SiF₄ on a free-standing MoS₂ monolayer (molecular adsorption, coverage 0.72 nm⁻²) was studied in r2SCAN+rVV10, where its min. nonbonded d(Si···S), Si in adsorbate, S in surface equals 3.46 Å and its maximum adsorption-induced Si–F bond length change equals 0.002 Å.